Calculated properties

When the (11-20) face of ordered Si0.5Ge0.5 (P3m1, trigonal) (7.9 Å film, hydrogen-capped) is calculated with PBE+rVV10L, the computed smallest direct gap is 1.205 eV.
When the (10-10) face of KSnAs (P63mc, hexagonal) (3.6 Å film) is calculated with rev-vdW-DF2, the computed smallest direct gap is 0.789 eV.